| Formula | Method | Work of separation W_sep [J m⁻²] | Shortest nearest-neighbour distance across the interface [Å] | Dipole potential step across the interface [eV] |
|---|---|---|---|---|
| film of AlInP2(100) [P-4m2] [zincblende (110)] on CdS(110) [F-43m] | r²SCAN+rVV10 | 1.70 | 2.32 | 0.177 |